DFT results

Calculations on a substitutional Nb impurity at the Pb site in galena (lead sulfide) (sublattice concentration 1/16) with PET-OMat-S (machine-learned potential) yield a substitutional energy of 1.02 eV.